Calculated properties

Task: estimate the PBEsol+SOC result for ZnEu (No. 123).
Answer: electronic DOS in a window of about ±0.4 eV centered on the Fermi energy 2.502 states/eV per atom, largest local spin magnetic moment μ_spin 6.504 Bohr magnetons and maximum magnitude of the site-projected orbital moment 0.348 Bohr magnetons

Task: estimate the r2SCAN+rVV10 result for Ni2CoAu3O6 (No. 12) (remark: not the ground state).
Answer: electronic DOS in a window of about ±0.4 eV centered on the Fermi energy 0.422 states/eV per atom, spin polarization near the Fermi level 56.21 % and largest local spin magnetic moment μ_spin 1.235 Bohr magnetons

Task: estimate the OFR2 result for Pb3Nb2TiMg6 (No. 12).
Answer: electronic DOS in a window of about ±0.4 eV centered on the Fermi energy 0.621 states/eV per atom and energy of mixing ΔE_mix (reference states: Mg2TiPb and Mg2NbPb, both in space group P4/mmm) -2.558 meV/atom

Q: What does WC give for Ni3Pt3Co3WMn2 (No. 2)?
A: The electronic DOS in a window of about ±0.4 eV centered on the Fermi energy is 1.011 states/eV per atom, the spin polarization near the Fermi level is -5.32 % and the largest local spin magnetic moment μ_spin is 3.518 Bohr magnetons.

Task: estimate the DFT-HSE06 result for α-Sn (Fd-3m).
Answer: electronic DOS in a window of about ±0.4 eV centered on the Fermi energy 0.035 states/eV per atom

Task: estimate the DFT-r2SCAN result for manganese nickel nitride (Mn3NiN) (No. 115).
Answer: electronic DOS in a window of about ±0.4 eV centered on the Fermi energy 0.471 states/eV per atom, largest normal-mode wavenumber at the simulation cell's Brillouin-zone center 669.5 cm^-1 and largest local spin magnetic moment μ_spin 3.260 Bohr magnetons

Task: estimate the DFT-r2SCAN result for SnPbSi2 (R3m).
Answer: electronic DOS in a window of about ±0.4 eV centered on the Fermi energy 0.182 states/eV per atom, GH 25.99 GPa, modulus of elasticity (Hill average) 66.95 GPa, single-crystal elastic constant C11 86.91 GPa, single-crystal elastic constant C12 35.25 GPa and single-crystal elastic constant C13 32.41 GPa

Q: What does HSEsol give for Au5Cr (No. 65) (-2.25% biaxial strain parallel to (001))?
A: The electronic DOS in a window of about ±0.4 eV centered on the Fermi energy is 0.219 states/eV per atom, the largest local spin magnetic moment μ_spin is 4.034 Bohr magnetons, the strain-induced change in total energy is 7.003 meV/atom and the direction-averaged in-plane stress σip (positive for tension) is -3.126 GPa.

Task: estimate the TM result for Zr4Te4SSe3 (No. 8).
Answer: electronic DOS in a window of about ±0.4 eV centered on the Fermi energy 0.225 states/eV per atom

Task: estimate the optB88-vdW result for Hf10ZnCd (I4/mmm).
Answer: electronic DOS in a window of about ±0.4 eV centered on the Fermi energy 1.157 states/eV per atom

Task: estimate the DFT-r2SCAN result for AuNb3Ta (No. 8).
Answer: electronic DOS in a window of about ±0.4 eV centered on the Fermi energy 0.896 states/eV per atom, largest normal-mode wavenumber at the simulation cell's Brillouin-zone center 225.5 cm^-1 and energy of mixing ΔE_mix (reference states: Ta4Au and Nb4Au, both in space group I4/m) 0.473 meV/atom

Task: estimate the rev-vdW-DF2 result for La2Ir (Pnnm).
Answer: electronic DOS in a window of about ±0.4 eV centered on the Fermi energy 0.896 states/eV per atom

Q: What does v2-sregTM give for iron dicarbide (FeC2) (No. 58) (using the FeN2 cell parameters)?
A: The electronic DOS in a window of about ±0.4 eV centered on the Fermi energy is 0.553 states/eV per atom, the spin polarization near the Fermi level is -41.16 % and the largest local spin magnetic moment μ_spin is 0.814 Bohr magnetons.

Q: What does DFT (LDA) give for Sn4AuNi (No. 123)?
A: The electronic DOS in a window of about ±0.4 eV centered on the Fermi energy is 0.486 states/eV per atom.

Q: What does r2SCAN+D4 give for MgP (No. 189)?
A: The electronic DOS in a window of about ±0.4 eV centered on the Fermi energy is 0.179 states/eV per atom.

Task: estimate the DFT-PBEsol result for PtLa2Si3 (No. 5).
Answer: electronic DOS in a window of about ±0.4 eV centered on the Fermi energy 0.503 states/eV per atom and largest normal-mode wavenumber at the simulation cell's Brillouin-zone center 399.7 cm^-1

Task: estimate the r2SCAN+SOC result for HfCrAs2 (No. 164) (-2% biaxial strain parallel to (0001)).
Answer: electronic DOS in a window of about ±0.4 eV centered on the Fermi energy 0.388 states/eV per atom, largest local spin magnetic moment μ_spin 3.224 Bohr magnetons and maximum magnitude of the site-projected orbital moment 0.020 Bohr magnetons

Task: estimate the DFT-HSE06 result for CoCeSi3 (No. 42).
Answer: electronic DOS in a window of about ±0.4 eV centered on the Fermi energy 0.432 states/eV per atom

Task: estimate the vdW-DF-C09 result for CuAu-I-type MnIr (uniaxially strained by +2.25% along [001]).
Answer: electronic DOS in a window of about ±0.4 eV centered on the Fermi energy 1.119 states/eV per atom and largest local spin magnetic moment μ_spin 2.538 Bohr magnetons

Task: estimate the DFT-PBEsol result for Cu5Cd2O7 (No. 160).
Answer: electronic DOS in a window of about ±0.4 eV centered on the Fermi energy 0.865 states/eV per atom

Q: What does OFR2 give for Ag2Cu2Rh (No. 12)?
A: The electronic DOS in a window of about ±0.4 eV centered on the Fermi energy is 0.635 states/eV per atom.

Task: estimate the optB86b-vdW result for WVZr2 (No. 166).
Answer: electronic DOS in a window of about ±0.4 eV centered on the Fermi energy 1.390 states/eV per atom and largest local spin magnetic moment μ_spin 1.794 Bohr magnetons

Task: estimate the DFT-HSE06 result for Zr2NbVW2 (C2/m).
Answer: electronic DOS in a window of about ±0.4 eV centered on the Fermi energy 0.947 states/eV per atom, largest normal-mode wavenumber at the simulation cell's Brillouin-zone center 300.4 cm^-1 and energy of mixing ΔE_mix (reference states: ZrNbW and ZrVW, both in space group Imma) 4.709 meV/atom

Task: estimate the DFT-PBEsol result for TaVCN (No. 157).
Answer: electronic DOS in a window of about ±0.4 eV centered on the Fermi energy 0.448 states/eV per atom, GH 135.9 GPa, modulus of elasticity (Hill average) 352.2 GPa, single-crystal elastic constant C11 449.6 GPa, single-crystal elastic constant C12 230.0 GPa and single-crystal elastic constant C13 154.0 GPa